First-principles data

formula & space group & system & method & remark & result \\
\hline
BaO$_{3}$ & Aea2 & - & PBEsol & - & cell volume per atom 16 Å3/atom \\
Mn$_{2}$Al$_{3}$Cd$_{9}$ & C2 & - & r²SCAN & - & calculated band gap 0.0 eV \\
Be2La2O5 & C2/c & - & sX-LDA & - & calculated widest DOS gap near the Fermi level E$_{F}$ 5.565 eV; calculated E$_{LUMO}$ − E$_{HOMO}$ 5.565 eV \\
Sc$_{4}$Ru$_{2}$ZnGa & R$\bar{3}$m & (11$\bar{2}$0)-oriented surface, 6.9 Å thick film & r²SCAN & - & vacuum work function 3.9 eV \\
ordered Ta$_{0.4}$Nb$_{0.6}$ & Fmmm & - & r²SCAN & - & near-Fermi-level density of states (DOS, window half-width ≈ 0.4 eV) 1.355 states/eV per atom \\
Pt$_{2}$NiCu$_{3}$ & C2/m & (100)-oriented surface, 15.6 Å thick film & r2SCAN-L & doubtful: it includes the strain energy of another functional's geometry & surface energy per unit area 1.8 J/m² \\
SrPd$_{2}$P$_{4}$ & I4/mmm & (100)-oriented surface, 13.8 Å thick film & LDA & - & near-Fermi-level density of states (DOS, window half-width ≈ 0.2 eV) 0.128 states/eV per atom \\
NiAgCu2Al6 & P3m1 & (11-20) surface, 4.1 Å film & PET-OMat-S (machine-learned potential) & - & surface energy per unit area 1.1 J/m² \\
Hf2TiSiC4 & P3m1 & Nb substituting for Ti, 1 in 4 & HSE06 & - & calculated widest DOS gap near the Fermi level E$_{F}$ 1.437 eV; calculated E$_{LUMO}$ − E$_{HOMO}$ 0.000 eV \\
Sc$_{4}$FeRh$_{3}$ & I4/mmm & (100)-oriented surface, 4.5 Å thick film & PET-OMat-S (machine-learned potential) & - & surface energy per unit area 1.5 J/m² \\
ordered BaS$_{0.2}$Se$_{0.8}$ & Immm & (100)-oriented surface, 9.2 Å thick film & PBEsol & - & surface energy per unit area 0.6 J/m² \\
Nb$_{3}$In & P4/mmm & (110)-oriented surface, 12.0 Å thick film & OFR2 & - & vacuum work function 4.6 eV \\
SrAuP & Immm & (100)-oriented surface, 4.3 Å thick film & PBEsol & - & E$_{vac}$ − E$_{CBM}$ 3.2 eV \\
Cs$_{3}$CoH$_{6}$ & Fm$\bar{3}$m & (110)-oriented surface, 9.3 Å thick film & HSE06 & - & ionization potential (IP) 4.0 eV \\
Ba2TlNbO6 & R-3 & neutral Tl-on-Ba antisite, 30-atom cell, from the pure elements & SOGGA11 & doubtful: it includes the strain energy of another functional's geometry & defect formation enthalpy ΔH$_{f}$ 5.4 eV \\
NbCu$_{2}$Zn$_{3}$ & P4/mmm & (110)-oriented surface, 6.0 Å thick film & MACE-MPA-0 (machine-learned potential) & - & surface energy per unit area 1.4 J/m² \\
MgCu$_{3}$Zn$_{2}$ & - & slab cut parallel to the (10$\bar{1}$0) plane, slab thickness of about 11 Å & PBEsol & - & vacuum work function 4.3 eV \\
La2RhNiB2N2 & P-4m2 & Al substituting for B, 12.5% Al & BEEF-vdW & - & near-Fermi-level density of states (DOS, window half-width ≈ 0.4 eV) 0.353 states/eV per atom \\
MgPt$_{3}$O$_{8}$ & R$\bar{3}$m & neutral platinum-on-magnesium antisite, 48-atom supercell, elemental reference states & SevenNet-l3i5+D3(BJ) (machine-learned potential) & - & defect formation enthalpy ΔH$_{f}$ 3.5 eV \\
Sc$_{6}$WSb$_{2}$ & P$\bar{6}$2m & - & r²SCAN & - & calculated band gap 0.0 eV \\
NbRh$_{8}$ & I4/mmm & (110)-oriented surface, 11.4 Å thick film & r2SCAN+SOC & - & calculated band gap 0.0 eV \\
InAlPAs & Cm & neutral indium-on-aluminum antisite (next to 1 As and 3 P), 36-site supercell & r²SCAN & - & average outward displacement of the defect's nearest neighbors 0.147 Å; displacement d$_{max}$ of the most displaced host atom 0.148 Å \\
NaAgIn$_{2}$Te$_{4}$ & I$\bar{4}$2m & - & LDA & - & cell volume per atom 34 Å3/atom \\
double perovskite MgLa$_{2}$IrO$_{6}$ & - & (010)-oriented surface, 8.4 Å thick film & HISS & - & magnetic moment 0.1 μB/atom \\
α-dimagnesium tricarbide & - & (001)-oriented surface, 5.6 Å thick film & SCAN & doubtful: it includes the strain energy of another functional's geometry & surface energy per unit area 1.2 J/m² \\
CaPt$_{6}$B$_{2}$ & P$\bar{3}$1m & neutral interstitial calcium, 27-site supercell & HSE06 & - & near-Fermi-level density of states (DOS, window half-width ≈ 0.4 eV) 0.245 states/eV per atom \\
Ta$_{4}$GaTeSe$_{3}$S$_{4}$ & R3m & - & r²SCAN & doubtful: the cell and its end members may not have kept one structure & mixing energy relative to Ta$_{4}$GaTe$_{4}$S$_{4}$ and Ta$_{4}$GaSe$_{4}$S$_{4}$ in the F$\bar{4}$3m structure 3.572 meV atom⁻¹ \\
La3Ga3Ge & Imm2 & neutral Ge vacancy, 35-atom cell, from the pure elements & r²SCAN & - & defect formation enthalpy ΔH$_{f}$ 2.5 eV \\
CaGa4O7 & C2/c & Mo substituting for Ga (site 2 of 2), 1 in 16 & BEEF-vdW & doubtful: differences from other cells or methods may come from unequal k-meshes, smearings or other settings & maximum local spin moment 0.923 μB \\
GdAu$_{2}$Si$_{2}$ & I4/mmm & - & PBEsol+SOC & - & magnetic moment 1.4 μB/atom \\
Nb$_{3}$Te$_{4}$ & P6$_{3}$/m & lead substituting for niobium, 1/12 substitution & r²SCAN & - & near-Fermi-level density of states (DOS, window half-width ≈ 0.4 eV) 0.427 states/eV per atom \\
RbKNaLiTe2 & Pmm2 & - & SCAN & doubtful: it includes the strain energy of another functional's geometry & mixing energy relative to K$_{2}$NaLiTe$_{2}$ and Rb$_{2}$NaLiTe$_{2}$ in the P$\bar{4}$m2 structure 3.514 meV atom⁻¹ \\